At the ωB97M-V//ωB97X-D3(BJ) level, the gas-phase dissociation PtMe⁻ → Pt⁻ + CH3 (remark: not checked against measurements; unsure, as CCSD(T) disagrees; includes a large, rough spin-orbit shift) shows a ΔE_diss(0 K) of 2.41 eV. At the ωB97M-V//ωB97X-D3(BJ) level, the gas-phase dissociation TiH2F⁻ → TiH2⁻ + F (remark: not checked against measurements; a ground state's spin is unsure) shows a ΔE_diss(0 K) of 6.88 eV. At the ωB97M-V//ωB97X-D3(BJ) level, the gas-phase dissociation SiMe2Cl⁺ → SiMe2⁺ + Cl (remark: not checked against measurements) shows a ΔE_diss(0 K) of 4.87 eV. According to ωB97M-V//ωB97X-D3(BJ), the unimolecular gas-phase decomposition of the rearranged AlH2(CF3) monocation to AlH(CF3) + H⁺ (remark: not checked against measurements) has a ΔE_diss(0 K) of 7.37 eV. At the ωB97M-V//ωB97X-D3(BJ) level, the gas-phase dissociation MgEt(NH2)⁺ → Mg(NH2) + C2H5⁺ (remark: not checked against measurements) shows a ΔE_diss(0 K) of 2.41 eV. According to ωB97M-V//ωB97X-D3(BJ), the gas-phase dissociation GeMe3(NMe2)⁺ → GeMe3⁺ + NMe2 (remark: not checked against measurements) has a ΔE_diss(0 K) of 2.24 eV. According to ωB97M-V//ωB97X-D3(BJ), the gas-phase dissociation MoOCl(NMe2)⁻ → MoO(NMe2) + Cl⁻ (remark: not checked against measurements) has a ΔE_diss(0 K) of 2.34 eV. According to ωB97M-V//ωB97X-D3(BJ), the breakup of the free negative ion AsOBr3⁻ into AsOBr2 and Br⁻ fragments (remark: not checked against measurements) has a ΔE_diss(0 K) of 2.02 eV. According to ωB97M-V//ωB97X-D3(BJ), the gas-phase dissociation Co(CO)(NO)(CNMe)⁺ → Co(CO)(CNMe)⁺ + NO (CNMe: methyl isocyanide) (remark: not checked against measurements; spin-contaminated) has a ΔE_diss(0 K) of 0.78 eV. At the ωB97M-V//ωB97X-D3(BJ) level, the gas-phase dissociation AuBr2⁻ → AuBr⁻ + Br (remark: not checked against measurements) shows a ΔE_diss(0 K) of 4.34 eV. According to ωB97M-V//ωB97X-D3(BJ), the gas-phase dissociation TeH(SMe)⁺ → TeH + SMe⁺ (remark: not checked against measurements) has a ΔE_diss(0 K) of 3.11 eV. At the ωB97M-V//ωB97X-D3(BJ) level, the gas-phase dissociation MoCl4(NCMe)⁺ → MoCl4⁺ + MeCN (NCMe: acetonitrile) (remark: not checked against measurements) shows a ΔE_diss(0 K) of 1.55 eV. According to ωB97M-V//ωB97X-D3(BJ), the splitting of AlCl3(CO)⁺ in vacuum into neutral AlCl3 and the CO cation (remark: not checked against measurements) has a ΔE_diss(0 K) of 3.83 eV. At the ωB97M-V//ωB97X-D3(BJ) level, the dissociation of gaseous RuF3(NH2)⁻ into RuF3 and NH2⁻ (remark: not checked against measurements) shows a ΔE_diss(0 K) of 5.22 eV. According to ωB97M-V//ωB97X-D3(BJ), gas-phase fragmentation of the RuCl(CO)3⁻ anion to Ru(CO)3⁻ and atomic chlorine (remark: not checked against measurements; unsure, as CCSD(T) disagrees) has a ΔE_diss(0 K) of 4.64 eV. According to ωB97M-V//ωB97X-D3(BJ), the breakup of the free negative ion H2S2⁻ into HSS and H⁻ fragments (parent molecule: disulfane) (remark: not checked against measurements) has a ΔE_diss(0 K) of 3.00 eV.